Computed values

r2SCAN meta-GGA gives LiCrSi2O6 (space group C2/c) a formation enthalpy of -2.8 eV atom⁻¹. PBEsol+U+V (U and V by linear response) gives Cu2CoO3 (space group Pmmn, No. 59) a maximum local magnetic moment (PBEsol+U+V) of 2.57 μ_B. r2SCAN meta-GGA predicts that GdPd7B2 (space group C222, No. 21) has a density of 10.35 g/cc, an energy above the lowest-energy combination of other phases of 106 meV/atom, an atomisation energy per atom of 4.91 eV atom⁻¹ and a density of states at the Fermi energy of 0.32 per eV per atom. r2SCAN meta-GGA gives OsSi4As3P (space group P1, No. 1) a volume per atom of 18 A^3/atom.